## Li3AsSe4 (space group P-43m, No. 215)
HSEsol results
theoretical smallest direct gap: 1.086 eV

## Ti2CuAl (space group P4/mmm)
PBEsol results
lowest optical phonon at the zone centre (negative if imaginary): 168.1 cm⁻¹

## Nb-Cu-Sn compound Nb4CuSn (space group I422, No. 97)
PBEsol results
lowest optical phonon at the zone centre (negative if imaginary): 89.39 cm⁻¹

## Ag-La-Zn-In compound AgLaZnIn2 (space group I4mm, No. 107)
HSE06 results
volume: 23.8 Å³/atom

## FeBaSO6 (space group P312, No. 149)
r²SCAN+rVV10 results
remark: doubtful
mean electron mass: 3.24 m_e

## MgHf2Au3 (space group P4/mmm), at 10 GPa
PBEsol results
volume: 17.0 Å³/atom

## GeSi3C4 (space group P-4m2)
SevenNet-0 (machine-learned potential) results
volume: 10.9 Å³/atom

## Y3Lu3WO12 (yttrium lutetium tungsten oxide) (space group R3, No. 146)
PET-OMAD-S (machine-learned potential) results
volume: 13.1 Å³/atom

## W-Rh compound WRh (space group Pmma, No. 51), biaxial ε∥ = +2.4%, (010) plane
r2SCAN results
lowest optical phonon at the zone centre (negative if imaginary): 58.76 cm⁻¹

## VRhZn (space group P4/nmm), -2% biaxial strain in the (001) plane
HSE06 results
lowest optical phonon at the zone centre (negative if imaginary): 89.21 cm⁻¹

## low cristobalite (SiO2), biaxial ε∥ = +1%, (110) plane
HSE06 results
theoretical band gap: 7.35 eV
experiment: unstrained SiO2 (phase not stated): band gap = 9.0 eV (300 K)

## Ti-Ni-Pd compound Ti2NiPd (space group P4mm, No. 99)
PBEsol results
remark: without LO-TO splitting
top optical phonon: 282 cm-1